Simulation summary

formula; symmetry; method; Ga2AlN3–Ga2AlAs3 mixing energy (Pm endmembers as reference) [meV atom⁻¹]
Ga4Al2As5N; #6; PBEsol; 108.0